First-principles data

Crystal & Symmetry & Case & Theory & Result \\
\hline
η-AuSn₄ & Ccce, #68 & (010) biaxial strain, ε = +0.8% & r²SCAN & longest center-to-vertex distance in the Sn coordination polyhedron 3.072 Å; εzz (z normal to the (010) plane) -0.962 % \\
SnSi₃ & Cmcm, #63 & (001) biaxial strain, ε = -2% & r²SCAN & longest center-to-vertex distance in the Sn coordination polyhedron 2.650 Å; εzz (z normal to the (001) plane) 1.516 % \\
Pb₂GeSn & Pmm2, #25 & pressure: 3 GPa & r²SCAN & longest center-to-vertex distance in the Sn coordination polyhedron 2.829 Å; relative volume variation -6.502 % \\
IrSnSe₄ & C2/m, #12 & (100) biaxial strain, ε = -1.6% & r2SCAN+D3(BJ) & longest center-to-vertex distance in the Sn coordination polyhedron 2.703 Å; εzz (z normal to the (100) plane) 1.271 % \\
Cd2Sn2AsSb3 & C2 & +3% uniaxial strain along [100] & r²SCAN & longest center-to-vertex distance in the Sn coordination polyhedron 2.844 Å; strain averaged over the two transverse directions -0.956 % \\
Sn₂ZrF₈ & C2/m, #12 & (001) biaxial strain, ε = -1.2% & rVV10 & longest center-to-vertex distance in the Sn coordination polyhedron 2.437 Å; εzz (z normal to the (001) plane) 1.851 % \\
Sn₂SiGe₅ & Cm, #8 & (001) biaxial strain, ε = +3% & r²SCAN & longest center-to-vertex distance in the Sn coordination polyhedron 2.684 Å; εzz (z normal to the (001) plane) -1.746 % \\
TiSnSe₄ & C2/m, #12 & (100) biaxial strain, ε = -1.2% & rVV10 & longest center-to-vertex distance in the Sn coordination polyhedron 2.796 Å; εzz (z normal to the (100) plane) 1.868 % \\
SiSn & Cm, #8 & pressure: 3 GPa & r²SCAN & longest center-to-vertex distance in the Sn coordination polyhedron 2.782 Å; relative volume variation -4.229 % \\
BaCaAg2Sn2 & Imm2 & -2.25% biaxial strain in the (100) plane & r²SCAN & longest center-to-vertex distance in the Sn coordination polyhedron 3.581 Å; εzz (z normal to the (100) plane) 1.597 % \\
ottemannite Sn₂S₃ & Pnma, #62 & (001) biaxial strain, ε = -1.5% & r2SCAN+rVV10 & longest center-to-vertex distance in the Sn coordination polyhedron 3.410 Å; εzz (z normal to the (001) plane) 1.756 % \\
SnSi4Ge2C & Cm & -4.5% biaxial strain in the (001) plane & r²SCAN & longest center-to-vertex distance in the Sn coordination polyhedron 2.622 Å; εzz (z normal to the (001) plane) 3.818 % \\